Calculations on RbLaV2O6 in Fm-3m with rSCAN yield a N(E) within ~0.2 eV of EF of 0.340 states/eV per atom.
With optB86b-vdW, we obtain for Ni5Sn2 in P4/mmm a N(E) within ~0.2 eV of EF of 0.441 states/eV per atom.
Calculations on Ba3BiO in Pm-3m with WC yield a N(E) within ~0.2 eV of EF of 0.472 states/eV per atom.
Calculations on Ca4Ni4Al in C2/m (+1.5% biaxial (010) strain at constant perpendicular cell length) with r2SCAN+rVV10 yield a N(E) within ~0.2 eV of EF of 0.500 states/eV per atom, an E(ε) − E(0) of 3.704 meV atom⁻¹ and a mean in-plane stress (negative in compression) of 1.859 GPa.
With r2SCAN, we obtain for LiScRhPt in F-43m a N(E) within ~0.2 eV of EF of 0.310 states/eV per atom, an average vF of 8.233 10⁵ m/s, a Voigt–Reuss–Hill shear modulus of 44.73 GPa, a Young's modulus (Voigt–Reuss–Hill average) of 120.5 GPa, a second-order elastic constant C11 of 172.7 GPa and a second-order elastic constant C12 of 111.1 GPa.
With LDA, we obtain for Ti3NbSi2 in Fmm2 (remark: doubtful: the average over energy may be far from the value at the Fermi level itself, and can even change the other way) a N(E) within ~0.2 eV of EF of 0.568 states/eV per atom.
With PBEsol, we obtain for TbPt2Si2 in I4/mmm a N(E) within ~0.2 eV of EF of 1.747 states/eV per atom, a spin polarization ratio near the Fermi energy of -64.95 % and a largest atomic spin magnetic moment of 5.738 Bohr magnetons.
Calculations on MoZn in I4/mmm (+1% biaxial strain in the (100) plane) with r2SCAN yield a N(E) within ~0.2 eV of EF of 0.340 states/eV per atom, an E(ε) − E(0) of 2.882 meV atom⁻¹ and a mean in-plane stress (negative in compression) of 3.071 GPa.
With PBEsol, we obtain for Ca2RuRhO6 in C2/m a N(E) within ~0.2 eV of EF of 0.715 states/eV per atom.
With r2SCAN, we obtain for PtLi7 in Fm-3m (+1% isotropic strain within the (001) plane) (remark: doubtful: the k-mesh, or the interpolation on it, may be too coarse) a N(E) within ~0.2 eV of EF of 0.329 states/eV per atom.
With r2SCAN, we obtain for Sr2PtLi in R3m (fixed Sr2PtZn cell) a N(E) within ~0.2 eV of EF of 0.631 states/eV per atom.
Calculations on rock salt cadmium(II) telluride in Fm-3m (uniaxial strain ε = +0.8% along [001]) with WC yield a N(E) within ~0.2 eV of EF of 0.493 states/eV per atom and an average vF of 5.587 10⁵ m/s.